First-principles data

| compound | space group | system | functional | remark | result | measured |
|---|---|---|---|---|---|---|
| Mo1 Se1 Te1 | - | 2D sheet, both in-plane lattice constants changed by +0.75% | CHGNet 0.3.0 (machine-learned potential) | - | total energy per atom referenced to zero strain 0.745 meV per atom; average in-plane stress (tensile positive) 0.422 N/m | - |
| cubic PbTiO3 | Pm-3m | started as Pmmm | PBE | doubtful: it includes the strain energy of another functional's geometry | total energy with respect to the Pm-3m structure -0.04 meV per atom | - |
| Ge1 Pd2 | P6_3/mmc | pressurized to 6 GPa | PBE | - | unit-cell parameter a 4.286 angstrom; c lattice constant 5.577 angstrom; crystal density 10.68 g cm⁻³; mean NN distance 2.579 angstrom | Ge1 Pd2 (Fe2P type, P-62m) at ambient pressure: density 10.69 g/cm³ (X-ray density) |
| antifluorite Ca2Ge | - | - | r²SCAN | - | E_f -0.71 eV per atom | - |
| In1 Na1 O1 | P4/mmm | - | PBE | - | E_f -0.91 eV per atom | - |
| Hf1 Si3 V4 | I4/mcm | - | PBEsol | - | computed bandgap energy 0.00 eV | - |
| InSnTe2 | P4/mmm | - | LAK | - | cell volume per atom 33.9 Å³/atom | - |
| O2 Si1 | Ima2 | ε_biax = +1.5% in the (100) plane | PBEsol | - | unit-cell parameter a 9.736 angstrom; unit cell dimension b 8.699 angstrom; c lattice constant 5.200 angstrom; crystal density 1.813 g cm⁻³; mean NN distance 1.614 angstrom; min. O–1NN distance 1.608 angstrom | unstrained O2 Si1 (γ-tridymite (orthorhombic)): density 2.26 g/cm³ (293 K) |
| ordered In0.2Al0.8P0.5Sb0.5 | Cm | +4.5% [010] uniaxial strain | PBE+D3 | - | harmonic mean of the directional hole effective masses 0.359 mₑ | - |
| O8 Si1 Ti1 Zr2 | Pmm2 | - | LDA | - | crystal density 5.319 g cm⁻³; mean NN distance 1.881 angstrom; unit-cell parameter a 3.365 angstrom; unit cell dimension b 6.922 angstrom; c lattice constant 5.179 angstrom; average nearest-neighbor distance at the 8-coordinate Si site 2.126 angstrom | - |
| ordered Rb0.5K0.5H2N | Pm | -1.5% [100] uniaxial strain | r²SCAN | - | cell volume per atom 14.1 Å³/atom | - |
| Fe1 P2 S6 V1 | C2 | pressurized to 4 GPa | PBE | - | net magnetic moment μ 0.10 Bohr magnetons per atom | - |